Calculated properties

compound; system; method; remark; result
Ta–ring bond cleavage on Si-terminated TaSi2(10-12) (Ta(cyclo[CCHCHCHCH])* → Ta* + cyclo[CCHCHCHCH]*); -; RPBE//rev-vdW-DF2; this method puts whole depositions too far uphill; energy change of the surface reaction, each species adsorbed on its own 2.11 eV
surface reaction O2(ad) → 2 O(ad) on Ru(0001) with coadsorbed cyclopentadienyl at 1.3 nm⁻²; 1.59 nm² cell; RPBE//rev-vdW-DF2; "an adsorbed state may be short-lived; it may split as it lands"; activation energy from the adsorbed reactant 0.02 eV
an isolated pair of neutral Rb and Sr atoms; lowest electronic state found, head-on collision, by centre-of-mass energy; scalar-relativistic LDA; not checked against measurements; "r_min at 1 eV 2.943 angstrom; r_min at 3 eV 2.359 angstrom; r_min at 10 eV 1.900 angstrom; r_min at 30 eV 1.547 angstrom; r_min at 100 eV 1.191 angstrom; r_min at 300 eV 0.895 angstrom"
the reaction MoO2Cl2* → MoO2Cl* + Cl* on Mo(321); -; rev-vdW-DF2; this method puts whole depositions too far uphill; energy change of the surface reaction, each species adsorbed on its own -0.67 eV
β-Si3N4(0001) with 6.0 × 10¹⁴ F/cm² and 6.0 × 10¹⁴ NH/cm²; "etch step (*N)2SiF2 + HF(g) → (*N)SiF3 + *NH (HF breaking the Si-N back bond; once the site has reacted with 1 HF; the site also has a dative bond to *NH2), 1.50 nm² cell"; r2SCAN+rVV10; a lower adsorbed state, with the proton already passed, may exist; "ZPE correction to the activation energy from the adsorbed state -0.07 eV; ZPE correction to the reactant adsorption energy 0.08 eV"
SiBrCH3 adsorbed on Si-terminated NbSi2(10-12); -; RPBE//rev-vdW-DF2; the same calculation in rev-vdW-DF2 missed its lab check; formation energy ΔE_f with respect to gaseous CH4, SiH4, HBr and H2 -0.44 eV
fcc aluminum (111) surface with one adsorbed hydrogen atom per cell; 111 Å² surface cell; LAK + Boltzmann transport; the same calculation in r2SCAN missed its lab check; "surface diffuseness 1 − p (0 = fully specular) 0.514; surface-scattering contribution to the resistivity–thickness product per surface, thick-film limit 4.97 μΩ cm nm; effective diffuse-scattering area per defect 4.0 Å²; rise in ρd above the clean-surface value, normalised to one defect per nm² 0.39 μΩ cm nm"
one molecule of H2S on freestanding holey graphene with one carbon hexagon removed and the 6 C atoms bordering the hole exchanged for O; -; transition-state theory on HSE06-D3(BJ) on r2SCAN+rVV10 geometries; "not checked against measurements; rough, by a factor of ten or more; no tunnelling"; "log10 of the permeation rate per pore in s⁻¹ from the gas at 1 bar and 25 °C -12.4; log10 of the permeation rate per pore in s⁻¹ from the gas at 1 bar and 400 °C -2.5"